{"compound": "amorphous SiO2 with 1.4 free OH per nm²", "system": "reaction Si* + 4 CH3COOH(g) → Si vacancy holding 4 H + Si(CH3COO)4(g) at a top Si atom (originally bonded to 4 O), simulation cell with a 1.45 nm² cross-section parallel to the surface", "method": "ωB97M-V//r²SCAN+rVV10", "remark": "r2SCAN+rVV10 missed its lab check on which materials etch; a state may be metastable; another Si also takes a fifth neighbour, which the equation doesn't show; one patch of a glass that a learned potential made; the site is in a strained three-membered ring; the surface is metastable, as it has a lower form", "overall reaction energy per removed atom [eV]": -1.74}
{"compound": "clean Si(100)-p(2×2) with buckled dimers", "system": "C atom (in C4H12NSi; bonded to 3 H and C; one of 2 alike) of reacted SiH2(NEt2)2 (split into C4H12NSi (on Si) and C4H10N (on Si)), areal coverage of 0.42 per square nanometer", "method": "HSE06 ΔSCF on r²SCAN+rVV10 geometries", "remark": "its lab check passed, but had no case like this; other products may be lower", "C 1s core ionization energy (relative to the vacuum level of the surface with no adsorbate, calibrated using one experimental peak) [eV]": 290.21}
{"compound": "4H-SiC (P63mc) with S on 2.78% of the Si sites (1.3×10²¹ cm⁻³)", "system": "periodic array of neutral dopants, site beside 4 C (hexagonal), at the undoped r2SCAN lattice, site symmetry m, no spin-orbit coupling", "method": "r2SCAN", "remark": "not checked against measurements; another form is close in energy, and other methods may prefer it; the conduction band edge is ill-defined", "dopant-induced shift of the lowest CBM sublevel [eV]": -1.306, "lowest-sublevel spectral weight of the split conduction band minimum (CBM) [%]": 12, "doping-induced energy shift of the second level from the bottom of the split CB edge manifold [eV]": 0.004, "CB-edge spectral weight in the 2nd-lowest split level [%]": 64, "3rd-lowest CBM sublevel shift (doped minus undoped) [eV]": 0.537, "spectral weight of level 3 (third-lowest in energy) of the split conduction band edge [%]": 18}
{"compound": "the gas-phase reaction Ti(CF3)(OMe)3 → Ti(OMe)3 + CF3", "method": "a collision-limit estimate on ωB97M-V//PBE0-D3(BJ)", "remark": "not checked against measurements", "upper limit of log10 k∞ (k∞ in s⁻¹) at 200 °C": -7.8, "upper limit of log10 k∞ (k∞ in s⁻¹) at 300 °C": -2.9, "upper limit of log10 k∞ (k∞ in s⁻¹) at 400 °C": 0.5}
{"compound": "amorphous In-Ga-Zn oxide (In:Ga:Zn = 1:4:1)", "system": "In atom (bonded to 6 O; 3.72 Å from the defect) at an O vacancy holding one H (charge -1; as H on metal; the missing O was bonded to 1 In, 2 Ga and 1 Zn; nearest metals Zn at 2.1 Å, In at 2.2 Å, Ga at 2.2 Å, Ga at 2.8 Å and Zn at 3.1 Å)", "method": "LAK on r²SCAN geometries", "remark": "such values missed their lab check, which had only other elements; a learned potential made the glass; it may ionize in a larger cell; metals trap two of the electrons, and in HSE06 such forms are almost never as stable as charge +1", "C_Q(¹¹⁵In) [MHz]": -43}
{"compound": "monoclinic ZrO2", "system": "platinum substituting for zirconium (PtZr), charge +1, spin 1/2, about C1 symmetry, nucleus: O with 1 Pt at 1.96 Å and 2 Zr at 2.06 to 2.18 Å, 2.71 Å from the atom with the most spin", "method": "HSE06", "isotropic part of the ¹⁷O hyperfine tensor [MHz]": -2.30, "axial component of the ¹⁷O hyperfine tensor, (A∥ − A_iso)/2 [MHz]": -3.48, "¹⁷O quadrupolar coupling constant C_Q [MHz]": -7.90, "η": 0.16, "N↑ − N↓ in the atom's Voronoi cell [electrons]": 0.018, "net p-electron spin within the atom's projector augmented-wave sphere [electrons]": 0.013}
{"compound": "amorphous indium gallium oxide with an atomic In:Ga ratio of 1:5", "system": "Ga atom (bonded to 4 O; 3.75 Å from the defect) at interstitial H (charge -1; as H on metal; nearest metals Ga at 1.6 Å, Ga at 2.3 Å, Ga at 2.4 Å, Ga at 2.8 Å and Ga at 3.0 Å)", "method": "LAK on r²SCAN geometries", "remark": "such values missed their lab check; a learned potential made the glass; usually not the lowest form at this charge", "C_Q(⁷¹Ga) [MHz]": -20.9}
{"compound": "m-HfO2", "system": "sulfur–zirconium complex (SO–ZrHf), charge 0, on the O site with 3 Hf at 2.04 to 2.14 Å, atom: Hf with 6 O at 2.04 to 2.33 Å and 1 S at 2.37 Å, 2.4 Å from the defect", "method": "HSE06 ΔSCF on r²SCAN geometries", "remark": "such values missed their lab check, which had only other elements; the frozen core may make Hf's shifts 10 to 20% too large", "ΔE_B(Hf 4f) relative to the perfect crystal [eV]": -0.27}